{"compound": "RbCuO2", "space_group": "Cmcm", "system": "(100) facet, outermost layer RbCuO2, subsurface RbCuO2", "method": "DFT-r2SCAN", "surface energy per unit area [J m-2]": 0.3}
{"compound": "CaCu2Ge2", "space_group": "I4/mmm", "system": "(001) facet, outermost layer a half layer of Ca, subsurface Ge", "method": "DFT-r2SCAN", "surface energy per unit area [J m-2]": 1.3}
{"compound": "Ba2Pt", "space_group": "R-3m", "system": "(0001) facet, outermost layer Ba, subsurface Pt", "method": "r2SCAN+rVV10", "surface energy per unit area [J m-2]": 0.3}
{"compound": "BaBi2O6", "space_group": "P-31m", "system": "(10-10) facet, outermost layer a half layer of BaO2, subsurface Bi", "method": "DFT-r2SCAN", "surface energy per unit area [J m-2]": 0.9}
{"compound": "La2Y2Sn2O", "space_group": "I4/mmm", "system": "(101) facet, outermost layer a half layer of YO, subsurface La", "method": "DFT-r2SCAN", "surface energy per unit area [J m-2]": 1.1}
{"compound": "Hf2AlGe3", "space_group": "Amm2", "system": "(100) facet, outermost layer a half layer of HfGe2, subsurface HfAlGe", "method": "DFT-r2SCAN", "surface energy per unit area [J m-2]": 1.5}
{"compound": "β-CoGa", "system": "(100) facet, outermost layer a half layer of Ga, subsurface Co", "method": "DFT-r2SCAN", "surface energy per unit area [J m-2]": 2.3}
{"compound": "Mn3SiO4F2", "space_group": "Pnma", "system": "(100) facet, outermost layer 2 F, subsurface MnO", "method": "r2SCAN+U", "surface energy per unit area [J m-2]": 0.8}
{"compound": "BaGa4Se7", "space_group": "Pc", "system": "(010) facet, outermost layer a half layer of Se, subsurface BaGaSe", "method": "r2SCAN+rVV10", "surface energy per unit area [J m-2]": 0.6}
{"compound": "BaNiCuAs2", "space_group": "I-4m2", "system": "(001) facet, outermost layer a half layer of Ba, subsurface As", "method": "DFT-r2SCAN", "surface energy per unit area [J m-2]": 0.7}
{"compound": "τ-Co20Al3B6", "system": "(100) facet, outermost layer a half layer of Al, subsurface B", "method": "DFT-r2SCAN", "surface energy per unit area [J m-2]": 2.6}
{"compound": "wolframite-type ScNbO4", "system": "(010) facet, outermost layer 2 O, subsurface Sc", "method": "DFT-r2SCAN", "surface energy per unit area [J m-2]": 1.0}
{"compound": "SmAsS", "space_group": "Pnma", "system": "(001) surface, ending in SmS over As", "method": "DFT-r2SCAN", "surface energy per unit area [J m-2]": 1.1}
{"compound": "BeCdGe2As4", "space_group": "I-4", "system": "(100) facet, outermost layer a half layer of As, subsurface As", "method": "DFT-r2SCAN", "surface energy per unit area [J m-2]": 0.6}
{"compound": "SrMgF4", "space_group": "Cmc21", "system": "(100) surface, ending in SrMgF4 over SrMgF4", "method": "DFT-r2SCAN", "surface energy per unit area [J m-2]": 0.8}
{"compound": "V2S3", "space_group": "P-1", "system": "(11-1) facet, outermost layer 3 S, subsurface 4 V", "method": "DFT-r2SCAN", "surface energy per unit area [J m-2]": 0.6}